crystal  symmetry  case  method  remark  E_f [eV]
ordered Hf0.75Zr0.25Co  R-3m, #166  neutral vacant cobalt site (Va_{Co}) (next to 5 Hf and 3 Zr), 32-atom cell, from the pure elements  r2SCAN+rVV10  doubtful: it includes the strain energy of another functional's geometry  1.94